Calculated properties

DD-PBE0 on HSE06 geometries predicts that a defect pair of substitutional Ga on the Si site and substitutional Mg on the Si site in 4H-SiC (4H polytype, charge -1, spin 1, on the hexagonal site of Si and the quasi-cubic site of Si, about C1 symmetry) (remark: the ground state is unsure) has a combined contribution of all carbon atoms to the net spin magnetisation of 1.82 electrons, a combined contribution of all gallium atoms to the net spin magnetisation of 0.01 electrons, a combined contribution of all magnesium atoms to the net spin magnetisation of 0.10 electrons and a combined contribution of all silicon atoms to the net spin magnetisation of 0.08 electrons. PBEsol on HSE06 geometries gives In on C's site in C (space group Fd-3m) (charge 0, spin 1/2, about C3v symmetry) a combined contribution of all carbon atoms to the net spin magnetisation of 0.92 electrons and a combined contribution of all indium atoms to the net spin magnetisation of 0.08 electrons.